{"formula": "free-standing (001) slab of monoclinic (P21/c) HfO2 with 6 cation layers", "case": "1 O_ads (peroxide)/26 Å² on each face", "xc": "r2SCAN+rVV10", "remark": "not checked against measurements", "surface stress f_xx (x along the 5.09 Å cell edge, tensile > 0) [N/m]": 2.24, "transverse surface stress (90° to the 5.09 Å cell axis, tensile > 0) [N/m]": 2.20, "shear surface stress along the 5.09 Å cell edge (absolute value) [N/m]": 1.26}